Computed values

formula; space group; case; theory; volume per atom [Å³/atom]
AgF₆V; C2/m; ε_[010] = +2%, uniaxial; DFT-PBEsol; 15.9